First-principles data

compound & system & theory & remark & thermodynamic threshold energy at 0 K [eV] \\
\hline
dissociative ionization of gaseous Fe(OH) by electron impact yielding Fe⁺ + OH + 2 e⁻ & - & ωB97M-V//ωB97X-D3(BJ) & not checked against measurements; a ground state's spin is unsure & 11.30 \\
dissociative electron attachment to gas-phase SiF2(NCO) yielding SiF(NCO)⁻ + F & - & r2SCAN-D4//ωB97X-D3(BJ) & not checked against measurements & 3.96 \\
electron-induced dipolar dissociation of gaseous SiH(NCO) into H⁻ and Si(NCO)⁺ & - & PBE0-D3(BJ)//ωB97X-D3(BJ) & not checked against measurements & 9.41 \\
gas-phase dissociative electron attachment e⁻ + BCl3(NMe3) → BCl3⁻ + NMe3 & - & B2GP-PLYP-D3(BJ)//ωB97X-D3(BJ) & not checked against measurements & 0.87 \\
the gas-phase dissociative ionization e⁻ + GaCl2(OSiMe3) → GaCl2⁺ + OSiMe3 + 2 e⁻ & - & PBE0-D3(BJ)//ωB97X-D3(BJ) & not checked against measurements & 12.43 \\
gas-phase dissociative electron attachment e⁻ + Al(nPr)Cl → Al(nPr) + Cl⁻ & - & B2GP-PLYP-D3(BJ)//ωB97X-D3(BJ) & not checked against measurements & 0.19 \\
electron-induced dipolar dissociation of gaseous PtO(OH)2 into O⁻ and Pt(OH)2⁺ & - & ωB97M-V//ωB97X-D3(BJ) & not checked against measurements; unsure, as CCSD(T) disagrees; a ground state's spin is unsure & 10.98 \\
dissociative electron attachment to gas-phase CuFCl yielding CuCl⁻ + F & - & CCSD(T)//ωB97X-D3(BJ) & not checked against measurements & 2.02 \\
the gas-phase dissociative electron attachment e⁻ + CHF2CF2CH2F → CHF2CF2CHF + H⁻ & parent molecule: 1,1,2,2,3-pentafluoropropane & ωB97M-V//ωB97X-D3(BJ) & not checked against measurements & 3.51 \\
the gas-phase dissociative electron attachment e⁻ + TeMe(CF3) → TeMe⁻ + CF3 & - & B2GP-PLYP-D3(BJ)//ωB97X-D3(BJ) & not checked against measurements & 0.56 \\
the gas-phase dissociative electron attachment e⁻ + B(OEt)2 → B(OEt) + OEt⁻ & - & r2SCAN-D4//ωB97X-D3(BJ) & not checked against measurements & 2.23 \\
the gas-phase dissociative electron attachment e⁻ + (SiMe2OMe)2O → CH3OSi(CH3)2OSi(CH3)2OCH2 + H⁻ & parent molecule: 1,3-dimethoxytetramethyldisiloxane & r2SCAN-D4//ωB97X-D3(BJ) & not checked against measurements & 3.17 \\